DFT results

PBE predicts that CaGa2As2 in R-3m, No. 166 has a cell volume per atom of 23.7 A^3/atom.
r²SCAN+rVV10 predicts that ScC2O4Cl3 in C2/m, No. 12 has a magnetic moment per atom of 0.00 Bohr magnetons per atom.